DFT results

With GGA-PBEsol, we obtain for wurtzite AlN:Sc with 16.7% cation substitution and Sc columns running along the c axis (no external stress, supercell composition Al40Sc8N48, one polar domain) a piezoelectric constant d33 of 11.6 pm/V, a piezoelectric constant d31 of -4.4 pm/V, a piezoelectric constant d15 of -3.0 pm/V and a piezoelectric constant d33,f of a clamped film (along c) of 7.66 pm/V.
Calculations on magnesium-doped wurtzite ZnO (25% of cation sites) with dopants only in alternate basal planes (no external stress, supercell composition Zn36Mg12O48, one polar domain) with GGA-PBEsol (remark: the same calculation in r2SCAN+rVV10 missed its lab check) yield a piezoelectric constant d33 of 13.6 pm/V, a piezoelectric constant d31 of -6.4 pm/V, a piezoelectric constant d15 of -12.3 pm/V and a piezoelectric constant d33,f of a clamped film (along c) of 6.83 pm/V.